Simulation summary

NiTiTeO6 (space group #102) (gap: HSE06, wavelength: 262, period: 106, width: 32, height: 158) was studied in r2SCAN+U with the gap of HSE06, with independent particles, where its 262 nm refractive index (RI) of the film equals 2.82 and its film extinction coefficient at 262 nm equals 0.52.